Simulation summary

Task: estimate the LDA (VWN) result for Nb₃Ta₂ (space group R3̄m).
Answer: electronic DOS in a window of about ±0.2 eV centered on the Fermi energy 1.313 states/eV per atom

Q: What does RPBE give for SiGe₃O₈ (space group Immm) (remark: doubtful: it includes the strain energy of another functional's geometry)?
A: The ΔE_mix vs. P42/mnm GeO₂ and P42/mnm SiO₂ is 23.12 meV/atom.